Simulation summary

Cs₄FeO₃ [P1̄], neutral oxygen vacancy (7-fold site), simulation box of 32 atoms; r2SCAN; mean outward shift of the defect site's first shell of neighbours 0.495 Å; largest shift of a host atom 0.496 Å
ZrTiSe₂Te₂ [P3m1], neutral zirconium vacancy, simulation box of 24 atoms; r2SCAN+D3(BJ); mean outward shift of the defect site's first shell of neighbours 0.089 Å; largest shift of a host atom 0.413 Å